Calculated properties

With r2SCAN, we obtain for the (100) facet of tetragonal ZnHf2 (I4/mmm, No. 139) (9.6 Å thick) a surface formation energy of 2.08 J/m².
Calculations on the (100) surface of La3CoBi (I4/mcm) (14.9 Å film) with HSE06 (remark: doubtful: it includes the strain energy of another functional's geometry) yield a surface formation energy of 0.78 J/m².